Computed values

DFT-r2SCAN run on ordered Mg0.125Zn0.875Se (F-43m, #216), substitutional iridium impurity at the magnesium site, ordered alloy finished: distance from the Ir atom to its nearest neighbour, Se (charge +2) = 2.39 Å, displacement of the Ir atom from the lattice site (charge +2) = 0.05 Å, distance from the Ir atom to its nearest neighbour, Se (charge 0) = 2.47 Å, displacement of the Ir atom from the lattice site (charge 0) = 0.01 Å, distance from the Ir atom to its nearest neighbour, Se (charge -1) = 2.43 Å, displacement of the Ir atom from the lattice site (charge -1) = 0.30 Å
DD-RSH-CAM run on MgZn3Se4 (P-43m), Ir on Zn's site, an ordered alloy finished: distance from the Ir atom to its nearest neighbour, Se (charge -1) = 2.44 Å, displacement of the Ir atom from the lattice site (charge -1) = 0.39 Å